formula, space group, case, theory, result, measured
TeS2, C2, +3.6% biaxial strain in the (100) plane, PBEsol on HSE06 bands + spin-orbit coupling, "electron mobility at 300 K (mean over directions) 150.0 cm²/(V s); electron mobility at 300 K (in the strained plane, on average) 167.2 cm²/(V s); electron mobility at 300 K (normal to the strained plane) 115.7 cm²/(V s); hole mobility at 300 K (mean over directions) 65.69 cm²/(V s); hole mobility at 300 K (in the strained plane, on average) 82.98 cm²/(V s); hole mobility at 300 K (normal to the strained plane) 31.09 cm²/(V s)", -
tetragonal InAl2P2As, "I-4m2, no. 119", -4.5% biaxial strain parallel to (110), PBEsol on HSE06 bands + spin-orbit coupling, "electron mobility at 300 K (mean over directions) 475.4 cm²/(V s); electron mobility at 300 K (in the strained plane, on average) 414.8 cm²/(V s); electron mobility at 300 K (normal to the strained plane) 596.5 cm²/(V s); hole mobility at 300 K (mean over directions) 464.2 cm²/(V s); hole mobility at 300 K (in the strained plane, on average) 524.5 cm²/(V s); hole mobility at 300 K (normal to the strained plane) 343.7 cm²/(V s)", -
GaBNAs, P-6m2, -, PBEsol on HSE06 bands + spin-orbit coupling, electron mobility at 300 K (mean over directions) 1538 cm²/(V s); electron mobility at 300 K (in the basal plane) 2191 cm²/(V s); electron mobility at 300 K (along c) 231.5 cm²/(V s); hole mobility at 300 K (mean over directions) 721.1 cm²/(V s); hole mobility at 300 K (in the basal plane) 1033 cm²/(V s); hole mobility at 300 K (along c) 97.78 cm²/(V s), -
rhombohedral AuAlS2, "R-3m, no. 166", +2% biaxial strain parallel to (0001), PBEsol on HSE06 bands + spin-orbit coupling, "electron mobility at 300 K (mean over directions) 411.4 cm²/(V s); electron mobility at 300 K (in the strained plane, on average) 409.0 cm²/(V s); electron mobility at 300 K (normal to the strained plane) 416.1 cm²/(V s)", -
CdZnSeTe, R3m, -, PBEsol on HSE06 bands + spin-orbit coupling, "electron mobility at 300 K (mean over directions) 894.9 cm²/(V s); electron mobility at 300 K (in the basal plane) 870.0 cm²/(V s); electron mobility at 300 K (along c) 944.8 cm²/(V s); electron mobility at 300 K (in the strained plane, on average) 907.4 cm²/(V s); electron mobility at 300 K (normal to the strained plane) 870.0 cm²/(V s); hole mobility at 300 K (mean over directions) 135.9 cm²/(V s)", -
tetragonal RbAgSe, "P4/nmm, no. 129", -, PBEsol on HSE06 bands + spin-orbit coupling, electron mobility at 300 K (mean over directions) 139.3 cm²/(V s); electron mobility at 300 K (in the basal plane) 146.4 cm²/(V s); electron mobility at 300 K (along c) 125.0 cm²/(V s), -
α-tin monosulfide, -, -1.2% biaxial strain parallel to (010), PBEsol on HSE06 bands + spin-orbit coupling, "electron mobility at 300 K (mean over directions) 231.5 cm²/(V s); electron mobility at 300 K (in the strained plane, on average) 197.8 cm²/(V s); electron mobility at 300 K (normal to the strained plane) 298.8 cm²/(V s); hole mobility at 300 K (mean over directions) 46.56 cm²/(V s); hole mobility at 300 K (in the strained plane, on average) 36.25 cm²/(V s); hole mobility at 300 K (normal to the strained plane) 67.17 cm²/(V s)", "SnS (Pnma): electron mobility 92 cm²/(V s) (single crystal, 1.7e+18 carriers per cm³, 298 K, n-type, S-deficient SnS1-x (Sn:S about 1:0.96)), hole mobility 90 cm²/(V s) (single crystal, 1e+18 carriers per cm³, 300 K, p-type)"
rhombohedral ordered Sc0.5Al0.5N, "R-3m, no. 166", at p = 16 GPa, PBEsol on HSE06 bands + spin-orbit coupling, electron mobility at 300 K (mean over directions) 704.8 cm²/(V s); electron mobility at 300 K (in the basal plane) 681.6 cm²/(V s); electron mobility at 300 K (along c) 751.1 cm²/(V s); hole mobility at 300 K (mean over directions) 437.4 cm²/(V s); hole mobility at 300 K (in the basal plane) 257.7 cm²/(V s); hole mobility at 300 K (along c) 796.6 cm²/(V s), -